At the DFT-r2SCAN level, a Ga atom (bonded to 4 O; 3.32 Å from the defect) at interstitial H (charge +1; as a hydroxyl; nearest metals Zn at 2.3 Å, In at 2.7 Å, In at 2.7 Å, In at 2.8 Å and Zn at 3.0 Å) in InGaZnO4 (amorphous, quench rate = 3 K/ps) (remark: such values missed their lab check; a learned potential made the glass) shows a C_Q(⁷¹Ga) of 21.5 MHz and a ηQ of 0.39.